adsorbate-free Mo (110) facet, surface Mo atom (bonded to 10 Mo, and to 2 C of the adsorbate; 0.1 Å above the adsorbate-free surface's top heavy atom; one of 2 alike) beside intact adsorbed C2H2, coverage = 0.89/nm2 by PBEsol ΔSCF on r2SCAN+rVV10 geometries -> Mo 3d5/2 core-level binding energy relative to EF (calibrated against one experimental peak) 227.85 eV, ΔBE(Mo 3d5/2) vs. the substrate peak -0.05 eV
bare bixbyite In2O3(111), Mo atom (bonded to 2 O and 2 Cl, and to O of the surface) of intact adsorbed MoO2Cl2, coverage 0.56 per nm² by PBEsol ΔSCF on r2SCAN+rVV10 geometries (remark: its lab check passed, but had no case like this; its calibration, in a metal, may not carry over; at best metastable, as a reacted form is lower; less sure, as electrons probably drifted into a level that the hole pulls down; functionals disagree widely; less sure for a transition metal in a compound) -> EB(Mo 3d5/2) (adsorbate-free surface E_vac = 0, calibrated to one experimental line) 237.12 eV
wurtzite ZnO(10-10) hydroxylated to 3.0 terminal and 3.0 bridging OH plus 3.0 adsorbed H2O per nm², Mo atom (in F6Mo; bonded to 6 F, and to O of the surface) of reacted MoF6 (turned into F6MoO (with O from the slab, on Zn)), coverage = 0.75/nm2 by PBEsol ΔSCF on r2SCAN+rVV10 geometries (remark: its lab check passed, but had no case like this; its calibration, in a metal, may not carry over; other products may be lower; less sure, as electrons probably drifted into a level that the hole pulls down; functionals disagree widely; less sure for a transition metal in a compound) -> EB(Mo 3d5/2) (adsorbate-free surface E_vac = 0, calibrated to one experimental line) 237.96 eV